| Crystal | System | Method | Greatest kinetic energy of any other atom (after a recoil of 11.9 eV) [eV] | Greatest kinetic energy of any other atom (after a recoil of 17.2 eV) [eV] | Greatest kinetic energy of any other atom (after a recoil of 20.6 eV) [eV] | Greatest kinetic energy of any other atom (after a recoil of 24.8 eV) [eV] | Greatest kinetic energy of any other atom (after a recoil of 29.7 eV) [eV] | Greatest kinetic energy of any other atom (after a recoil of 35.7 eV) [eV] |
|---|---|---|---|---|---|---|---|---|
| Al₂O₃ | Al knock-on, corundum, CN = 6 (O), 190 atoms, 0 K, PKA direction [0.57 0.43 -1 -0.31], 3° off a PKA-to-ligand vector, impact parameter b = 0.1 Å to O 1.9 Å ahead | r2SCAN molecular dynamics | 6.0 | 9.5 | 11.9 | 14.9 | 18.6 | 23.2 |